Calculated properties

- In2Se3-tet/ZrNI van der Waals heterostructure: HSE06 with r2SCAN's spin-orbit shift computed bandgap of the bottom layer 1.17 eV, computed bandgap of the top layer 1.50 eV
- MgCl2/Sb2Te3 van der Waals heterostructure: HSE06 with r2SCAN's spin-orbit shift computed bandgap of the bottom layer 0.718 eV, computed bandgap of the top layer 7.44 eV
- MgBr2/WS2 van der Waals heterostructure: HSE06 with r2SCAN's spin-orbit shift computed bandgap of the bottom layer 2.04 eV, computed bandgap of the top layer 5.90 eV
- PbBi2Te4/PtSTe van der Waals heterostructure: HSE06 with r2SCAN's spin-orbit shift (remark: unreliable, as it has next to no gap) computed bandgap of the bottom layer 1.23 eV
- BN on SnS: HSE06 with r2SCAN's spin-orbit shift computed bandgap of the bottom layer 2.13 eV, computed bandgap of the top layer 5.65 eV
- CaI2 on GaSe: HSE06 with r2SCAN's spin-orbit shift computed bandgap of the bottom layer 2.98 eV, computed bandgap of the top layer 4.65 eV
- MoSTe on GaGeTe: HSE06 with r2SCAN's spin-orbit shift computed bandgap of the bottom layer 1.58 eV, computed bandgap of the top layer 1.49 eV
- HfSe3/ZrNCl van der Waals heterostructure: HSE06 with r2SCAN's spin-orbit shift computed bandgap of the bottom layer 2.88 eV, computed bandgap of the top layer 1.05 eV
- BiTeI on ZnPS3: HSE06 with r2SCAN's spin-orbit shift computed bandgap of the bottom layer 3.43 eV, computed bandgap of the top layer 1.17 eV
- HfNI/InSe van der Waals heterostructure: HSE06 with r2SCAN's spin-orbit shift computed bandgap of the bottom layer 2.39 eV, computed bandgap of the top layer 1.37 eV
- LaOCl/InSe van der Waals heterostructure: HSE06 with r2SCAN's spin-orbit shift computed bandgap of the bottom layer 2.39 eV, computed bandgap of the top layer 5.90 eV
- WSeTe on HfSeS: HSE06 with r2SCAN's spin-orbit shift (remark: unreliable, as it has next to no gap) computed bandgap of the bottom layer 1.41 eV, computed bandgap of the top layer 1.49 eV